DFT results

aqueous [Cu(C6H18N4)(H2O)]²⁺ (square pyramidal, doublet, ligand bound by 4 amine N; ligand, in any protonation state: triethylenetetramine) was studied in ωB97M-V/SMD//B3LYP-D4 with no outer waters, where its HOMO energy equals -9.199 eV, its LUMO energy (may be a diffuse state) equals -0.227 eV, its continuum solvation energy equals -767.5 kJ/mol and its dipole moment (about the center of mass) equals 4.38 D. Within r2SCAN with semicore states, an O atom (bonded to 3 In and 1 Ga at 1.96 to 2.29 Å) in amorphous In-Ga-O with In:Ga = 2:1 (sample 3, generated by quenching, no defect introduced) (remark: such values missed their lab check; a learned potential made the glass) is found to have a quadrupole coupling C_Q of ¹⁷O of -2.49 MHz. Within optB88-vdW//rev-vdW-DF2, Si2H6(ads) → SiH3SiH2(ads) + H(ads) on Si-terminated tetragonal MoSi2(112), PF3-precovered at 4.0 nm⁻² (surface cell area 1.24 nm²) (remark: the same calculation in rev-vdW-DF2 missed its lab check on clean surfaces' barriers; the layer has a lower arrangement that the search missed; the surface itself rearranges; counts from the reactant's rearranged layer; the top may be too high, as its layer is in a higher form than the reactant's; the search may have missed a lower arrangement of the layer; it binds differently on the clean surface) is found to have an energy of the transition state less that on the clean surface, both relative to the gas of -0.11 eV. Within HSE06 on r2SCAN geometries, a Ga atom (bonded to 4 O; to 5 O without the defect; 3.96 Å from the defect) at an O vacancy holding one H (charge -1; as H on metal; the missing O was bonded to 1 In and 2 Ga; nearest metals Ga at 1.3 Å, Ga at 2.0 Å, In at 2.2 Å, Ga at 3.5 Å and Ga at 3.6 Å) in amorphous In-Ga oxide (In:Ga = 1:5) (remark: such values missed their lab check; a learned potential made the glass; metals trap two of the electrons, and in HSE06 such forms are almost never as stable as charge +1; the sign means little, as η is near 1) is found to have a quadrupole coupling C_Q of ⁷¹Ga of -18.5 MHz. A germanium substitutional on aluminum complexed with a scandium substitutional on aluminum (Ge_Al–Sc_Al) in wurtzite aluminium nitride (P63mc, #186) (charge 0, spin 1/2, about C1 symmetry, nucleus: Sc with 4 N at 2.05 to 2.10 Å, part of the defect, 2.86 Å from the atom with the most spin) was studied in DD-PBE0 on HSE06 geometries (remark: transition-metal guests' couplings missed their lab check; this charge is never the stable one), where its isotropic ⁴⁵Sc hyperfine coupling a equals 25.1 MHz and its axial ⁴⁵Sc hyperfine coupling b (A∥ = a + 2b) equals 22.2 MHz. C on P's site at the Ga core of the Lomer edge dislocation in GaP (F-43m) (Burgers vector 1/2⟨110⟩, line along ⟨110⟩, glide plane (001), core structure: 5/7 ring, one defect per 15.4 Å of line) was studied in DFT (r2SCAN) (remark: not checked against measurements; includes the potential of a charged line, which depends on the cell; the crystal between the cell's cores is strongly sheared), where its transition level above the bulk valence band (+1/-1, at the core) equals 0.55 eV. Within r2SCAN ΔSCF on HSE06 geometries, an O atom (bonded to 3 Hf at 2.06 to 2.22 Å; 2.2 Å from the defect's centre; 2.2 Å into the amorphous HfO2 from the interface) at an O vacancy with added H (charge +1; 1.2 Å into the amorphous HfO2 from the interface) in a stack of amorphous HfO2/amorphous SiO2 heterostructure (remark: atoms' shifts narrowly missed their lab check; one small model of the interface) is found to have a core-level O 1s binding-energy shift (relative to the same atom without the defect) of 0.36 eV. Within RPBE + transition-state theory with a kT/h prefactor, an N dangling bond (backed by two Si) near the interface of nitrided SiO2 on Si0.75Ge0.25(110) strained to Si (0.3 Å into the amorphous SiO2 from interface 2, total charge 0, reaction: N-H → bare N + H on a nearby anion) (remark: one path at one site in one model; not checked against measurements) is found to have a log10 of the zero-point-corrected forward rate per second (at 125 °C) of -13.0 and a log10 of the zero-point-corrected forward rate per second (at 400 °C) of -2.2.